When an O atom (bonded to 1 In and 2 Ga; 2.78 Å from the defect) at interstitial H (charge -1; as H on metal; nearest metals Ga at 1.5 Å and In at 3.3 Å) in InGaZnO₄ (amorphous, low density, 4.75 g/cm³) is calculated with LAK on r²SCAN geometries (remark: such values missed their lab check; a learned potential made the glass; usually not the lowest form at this charge), the ¹⁷O C_Q is 4.82 MHz. When an O atom (bonded to 1 In, 2 Ga and 1 Zn; to 1 In and 2 Ga without the defect; 3.32 Å from the defect) at an O vacancy (charge 0; the missing O was bonded to 1 In, 1 Ga and 2 Zn; nearest metals In at 1.5 Å, Zn at 2.2 Å, Zn at 2.3 Å, Ga at 2.7 Å and Zn at 3.5 Å) in amorphous oxide with a metal composition of In:Ga:Zn = 1:1:2 is calculated with HSE06 on r²SCAN geometries (remark: such values missed their lab check; a learned potential made the glass), the ¹⁷O C_Q is 3.33 MHz.